1. surface-bound SiH3Br on (210)-oriented HfSi (silicon termination, axial lengths b < c < a): rev-vdW-DF2 (remark: some starts fell apart, so it may be short-lived) shortest bond from adsorbate Si to surface Hf 2.65 Å, shortest bond from adsorbate Si to surface Si 2.75 Å, shortest bond from adsorbate H to surface Hf 1.96 Å, shortest bond from adsorbate Br to surface Hf 2.83 Å, longest Si-H bond length within the adsorbate 1.64 Å, Si-Br bond length within the adsorbate 2.58 Å